Computed values

We ran SevenNet-l3i5 (machine-learned potential) on tetragonal Y2PtZn [P4/mmm, #123] (+0.5% biaxial strain in the (001) plane) and found that its ΔE vs. the undeformed cell is 0.325 meV/atom and its half-trace of the in-plane stress tensor (compression negative) is 0.466 GPa.
We ran SevenNet-0 (machine-learned potential) on Ti2C [Fd-3m] (-3% biaxial strain in the (001) plane, other dimensions held) and found that its ΔE vs. the undeformed cell is 22.07 meV/atom and its half-trace of the in-plane stress tensor (compression negative) is -9.245 GPa.
When orthorhombic ordered W0.5Mo0.5O3 [Imma, #74] (+0.5% uniaxial strain along [010]) is calculated with MACE-MPA-0 (machine-learned potential), the ΔE vs. the undeformed cell is 0.470 meV/atom and the σ_uniaxial (tensile > 0) is 2.073 GPa.
We ran SevenNet-0 (machine-learned potential) on tetragonal ordered ZnSe0.8Te0.2 [I-4m2, #119] (+1% biaxial strain in the (100) plane) and found that its ΔE vs. the undeformed cell is 1.401 meV/atom and its half-trace of the in-plane stress tensor (compression negative) is 0.900 GPa.
When monoclinic ordered Ga0.75Al0.25As [Cm, #8] (+1.5% uniaxial strain along [001]) is calculated with PET-OMat-S (machine-learned potential), the ΔE vs. the undeformed cell is 1.496 meV/atom and the σ_uniaxial (tensile > 0) is 1.335 GPa.
We ran MACE-MPA-0 (machine-learned potential) on orthorhombic CoNi3Si8 [Pmmm, #47] (+2.4% uniaxial strain along [001]) and found that its ΔE vs. the undeformed cell is 3.846 meV/atom and its σ_uniaxial (tensile > 0) is 3.857 GPa.
We ran DFT (PBEsol) on tetragonal Ba2SrPbO [P4/mmm, #123] (+3.6% biaxial strain in the (001) plane, other dimensions held) (remark: doubtful) and found that its ΔE vs. the undeformed cell is 20.07 meV/atom.
We ran MACE-MPA-0 (machine-learned potential) on tetragonal K3Cd2Cl7 [I4/mmm, #139] (-0.75% biaxial strain in the (100) plane) and found that its ΔE vs. the undeformed cell is 0.471 meV/atom and its half-trace of the in-plane stress tensor (compression negative) is -0.337 GPa.
When tetragonal PbSnSeTe [P4/mmm, #123] (+1% uniaxial strain along [110]) is calculated with DFT (PBE), the ΔE vs. the undeformed cell is 1.078 meV/atom and the σ_uniaxial (tensile > 0) is 1.050 GPa.
We ran PET-MAD-S 1.6 (machine-learned potential) on rock-salt lanthanum arsenide [Fm-3m, #225] (-1.5% biaxial strain in the (110) plane) and found that its ΔE vs. the undeformed cell is 5.626 meV/atom and its half-trace of the in-plane stress tensor (compression negative) is -2.081 GPa.
We ran PET-OMat-S (machine-learned potential) on TaRu3 [Pm-3m] (+1.5% uniaxial strain along [110], other dimensions held) and found that its ΔE vs. the undeformed cell is 4.147 meV/atom and its σ_uniaxial (tensile > 0) is 5.852 GPa.
When tetragonal MnFeNi6 [P4/mmm, #123] (-1% biaxial strain in the (001) plane) is calculated with MEAM (force field), the ΔE vs. the undeformed cell is 1.786 meV/atom and the half-trace of the in-plane stress tensor (compression negative) is -2.585 GPa.
When tetragonal Sr2PtTeO6 [I4/m, #87] (-1.5% biaxial strain in the (100) plane) is calculated with SevenNet-l3i5 (machine-learned potential), the ΔE vs. the undeformed cell is 3.873 meV/atom and the half-trace of the in-plane stress tensor (compression negative) is -3.030 GPa.
We ran PET-MAD-S 1.6 (machine-learned potential) on Cs2YAgF6 [Fm-3m] (+1.5% biaxial strain in the (110) plane) and found that its ΔE vs. the undeformed cell is 1.495 meV/atom and its half-trace of the in-plane stress tensor (compression negative) is 0.805 GPa.
We ran PET-OMat-S+D3(BJ) (machine-learned potential) on 2H-ScCuO2 [P63/mmc] (+2.4% biaxial strain in the (10-10) plane, other dimensions held) and found that its ΔE vs. the undeformed cell is 17.22 meV/atom and its half-trace of the in-plane stress tensor (compression negative) is 8.539 GPa.
We ran MACE-MPA-0 (machine-learned potential) on a two-dimensional (2D) nanosheet of NaBiCl4 (sodium tetrachlorobismuthate) (+1% biaxial strain in its plane) and found that its ΔE vs. the undeformed cell is 0.502 meV/atom and its average in-plane stress (tensile positive) is 0.154 N/m.
We ran DFT (r2SCAN) on tetragonal NaTaSO2 [P4/mmm, #123] (+1% biaxial strain in the (110) plane) and found that its ΔE vs. the undeformed cell is 2.286 meV/atom and its half-trace of the in-plane stress tensor (compression negative) is 2.546 GPa.
When monoclinic ZrPtS2Se2 [C2/m, #12] (-0.5% biaxial strain in the (100) plane) is calculated with CHGNet 0.3.0+D3(BJ) (machine-learned potential), the ΔE vs. the undeformed cell is 0.206 meV/atom and the half-trace of the in-plane stress tensor (compression negative) is -0.280 GPa.
When monoclinic ordered Al0.25Ga0.75N [Cm, #8] (+1.5% shear strain between [001] and [010]) is calculated with DFT-LDA, the ΔE vs. the undeformed cell is 0.884 meV/atom and the shearing stress is 1.737 GPa.
When monoclinic ordered Hf0.5Zr0.5Se2 [P21/m, #11] (-1% uniaxial strain along [100]) is calculated with SevenNet-l3i5 (machine-learned potential), the ΔE vs. the undeformed cell is 0.444 meV/atom and the σ_uniaxial (tensile > 0) is -0.607 GPa.
When PtSn4 [Ccce] (-2.4% biaxial strain in the (001) plane) is calculated with PET-MAD-S 1.6 (machine-learned potential), the ΔE vs. the undeformed cell is 10.14 meV/atom and the half-trace of the in-plane stress tensor (compression negative) is -2.978 GPa.
When orthorhombic NbWCN [Pmma, #51] (-1.5% biaxial strain in the (001) plane) is calculated with PET-OMAD-S (machine-learned potential), the ΔE vs. the undeformed cell is 8.937 meV/atom and the half-trace of the in-plane stress tensor (compression negative) is -9.348 GPa.
When CuAu-ordered Ga2AsSb [P-4m2] (+4.5% uniaxial strain along [001]) is calculated with MACE-MPA-0 (machine-learned potential), the ΔE vs. the undeformed cell is 8.161 meV/atom and the σ_uniaxial (tensile > 0) is 2.261 GPa.
When rutile stannic oxide [P42/mnm, #136] (-1.5% uniaxial strain along [001]) is calculated with DFT (PBE), the ΔE vs. the undeformed cell is 2.660 meV/atom and the σ_uniaxial (tensile > 0) is -4.425 GPa.
When BaHgPb [C2/m] (+4.5% biaxial strain in the (001) plane, other dimensions held) is calculated with SevenNet-0 (machine-learned potential), the ΔE vs. the undeformed cell is 22.08 meV/atom and the half-trace of the in-plane stress tensor (compression negative) is 1.971 GPa.
We ran PET-OMat-S (machine-learned potential) on monoclinic Pb6SeS5 [C2/m, #12] (-0.75% biaxial strain in the (010) plane) and found that its ΔE vs. the undeformed cell is 0.846 meV/atom and its half-trace of the in-plane stress tensor (compression negative) is -0.668 GPa.
When SnGa4Se7 [Pc] (-1% uniaxial strain along [001]) is calculated with PET-OMAD-S (machine-learned potential), the ΔE vs. the undeformed cell is 0.382 meV/atom and the σ_uniaxial (tensile > 0) is -0.464 GPa.
When tetragonal TlAlF4 (thallium tetrafluoroaluminate) [P4/mmm, #123] (+1.5% uniaxial strain along [001]) is calculated with DFT (PBEsol), the ΔE vs. the undeformed cell is 0.413 meV/atom and the σ_uniaxial (tensile > 0) is 1.133 GPa.
When cubic ordered Si0.625Ge0.375 [P-43m, #215] (-2.25% uniaxial strain along [110]) is calculated with DFT (PBE), the ΔE vs. the undeformed cell is 5.149 meV/atom and the σ_uniaxial (tensile > 0) is -3.392 GPa.
We ran MACE-MPA-0 (machine-learned potential) on orthorhombic ScTaO2 [Pnnm, #58] (-0.5% biaxial strain in the (100) plane) (remark: doubtful: it relaxed to a cell whose proportions differ from the given one's by over 8%) and found that its ΔE vs. the undeformed cell is 0.648 meV/atom and its half-trace of the in-plane stress tensor (compression negative) is -1.803 GPa.
We ran DFT-LDA on Ge2Sc2Te5 [P-3m1] (+1% biaxial strain in the (0001) plane) and found that its ΔE vs. the undeformed cell is 1.435 meV/atom and its half-trace of the in-plane stress tensor (compression negative) is 0.893 GPa.
When chalcopyrite beryllium silicon nitride [I-42d, #122] (+1.2% uniaxial strain along [001]) is calculated with DFT (r2SCAN), the ΔE vs. the undeformed cell is 1.227 meV/atom and the σ_uniaxial (tensile > 0) is 4.058 GPa.